Computed values

optB88-vdW//rev-vdW-DF2 predicts that atomic H adsorbed on Rh(111) precovered with 9.9 Si per nm² (1.01 nm² cell) (remark: the same calculation in rev-vdW-DF2 missed its lab check on clean surfaces) has a formation energy w.r.t. H2 gas of -0.46 eV and a shift in adsorption energy vs. the clean surface (positive if weaker) of 0.00 eV.

r2SCAN+rVV10//rev-vdW-DF2 predicts that O* on Al-terminated Al3Ti(110) (* = surface-bound atom) (remark: the same calculation in rev-vdW-DF2 missed its lab check) has a ΔE_form (ref. H2O(g) and H2(g)) of -1.88 eV.

RPBE//rev-vdW-DF2 gives the CH3O/Ir(211) adsorption system (remark: the same calculation in rev-vdW-DF2 missed its lab check) a formation energy E_f with respect to gaseous CH4, H2O and H2 of 0.98 eV.

r2SCAN+rVV10//rev-vdW-DF2 predicts that RuO adsorbed on Ru(0001) with a precoverage of 3.9 CO nm⁻² (1.02 nm² surface supercell) (remark: the same calculation in rev-vdW-DF2 missed its lab check on clean surfaces) has a formation energy referenced to solid Ru and gas-phase H2O and H2 of 1.23 eV and a shift in adsorption energy vs. the clean surface (positive if weaker) of -0.08 eV.

HSE06 (relaxed in HSE06) predicts that interstitial Cl in non-crystalline InGaZnO4 (at a site where it rests at charge -1 as a chloride ion, with Cl bonded to Zn at 2.39 Å, In at 2.70 Å, Zn at 2.71 Å, In at 2.83 Å, Fermi level at the conduction band minimum, against ½Cl2) (remark: a learned potential made the glass; not checked against measurements; one site in one model; includes a lasting rearrangement of the glass) has a formation energy in charge state -1 of -0.87 eV.

RPBE//rev-vdW-DF2 predicts that MoF2 on Mo/N-terminated β-Mo2N(001) (remark: the same calculation in rev-vdW-DF2 missed its lab check) has a formation energy referenced to solid Mo and gas-phase HF and H2 of -1.15 eV.

RPBE//rev-vdW-DF2 gives adsorbed BCl2 on Mo(321) with preadsorbed B at 23.4 atoms/nm² (1.11 nm² surface supercell) (remark: the same calculation in rev-vdW-DF2 missed its lab check on clean surfaces; the layer has a lower arrangement that the search missed) a formation energy E_f with respect to gaseous HCl, BH3 and H2 of -1.97 eV.

r2SCAN predicts that O-site N in amorphous In-Zn mixed oxide ([In]:[Zn] = 5:1) (O site originally coordinated by Zn (1.93 Å) and two In (2.10, 2.14 Å), EF at the CBM, referenced to ½N2 and ½O2) (remark: a learned potential made the glass; not checked against measurements, and a related check on crystals missed; one site in one model; in a larger cell the conduction band may take its electrons) has a formation energy in charge state -1 of 4.75 eV.

r2SCAN+rVV10//rev-vdW-DF2 predicts that Ti(CH2)(CH3)Cp2 adsorbed on Si/Ti-terminated C54-TiSi2(131) (axes a < b < c) (remark: the same calculation in rev-vdW-DF2 missed its lab check) has a formation energy referenced to solid Ti and gas-phase CH4 and H2 of 11.17 eV.

RPBE//rev-vdW-DF2 predicts that the CH3N(CH2)CH2C(CH2)O/Cu(111) adsorption system (remark: the same calculation in rev-vdW-DF2 missed its lab check) has an E_f (vs. CH4(g), H2O(g), NH3(g), H2(g)) of 8.67 eV.

r2SCAN predicts that interstitial F in amorphous In-Ga-Zn oxide (In:Ga:Zn = 2:2:1) (at a site where it rests at charge -1 as a fluoride ion, with F bonded to Zn at 1.99 Å, In at 2.20 Å, In at 2.41 Å, Fermi level at the conduction band minimum, against ½F2) (remark: a learned potential made the glass; not checked against measurements; one site in one model) has a formation energy in charge state -1 of -2.78 eV.

RPBE//rev-vdW-DF2 gives SiHI2 adsorbed on Si-terminated PtSi(011) (axes b < a < c) precovered with 3.8 CH2CHCH2 per nm² (1.58 nm² surface supercell) (remark: the same calculation in rev-vdW-DF2 missed its lab check on clean surfaces) a formation energy E_f with respect to gaseous HI, SiH4 and H2 of -1.05 eV and a shift in adsorption energy vs. the clean surface (positive if weaker) of 0.80 eV.

RPBE//rev-vdW-DF2 gives Zn(acac) adsorbed on Co(0001) (acac: acetylacetonate) (remark: the same calculation in rev-vdW-DF2 missed its lab check; some starts fell apart, so it may be short-lived) a formation energy relative to Zn(s), CH4(g), H2O(g) and H2(g) of 5.55 eV.

r2SCAN+rVV10//rev-vdW-DF2 gives SiCl adsorbed on Si-terminated MnP-type RhSi(011) (axes b < a < c) (remark: the same calculation in rev-vdW-DF2 missed its lab check) a formation energy E_f with respect to gaseous SiH4, HCl and H2 of -1.57 eV.

r2SCAN predicts that a neutral Ti vacancy in Ti2N (P42/mnm) (rich limits set by the pure elements or spontaneous vacancies, ignoring other compounds) (remark: not checked against measurements) has a formation energy in the Ti-rich limit of 3.86 eV and a formation energy in the N-rich limit of 1.66 eV.

optB88-vdW//rev-vdW-DF2 predicts that star-C4 adsorbed on Al/Sc-terminated Al3Sc(111) (star-C4: three bare carbon atoms around a fourth) (remark: the same calculation in rev-vdW-DF2 missed its lab check) has a ΔE_form (ref. CH4(g) and H2(g)) of 6.64 eV.

RPBE//rev-vdW-DF2 predicts that AlH(N(CH3)3) adsorbed on Al/Ir-terminated IrAl(110) (remark: the same calculation in rev-vdW-DF2 missed its lab check; a bond is so stretched that an adsorbate may be little more than its pieces) has a formation energy relative to Al(s), CH4(g), NH3(g) and H2(g) of 1.33 eV.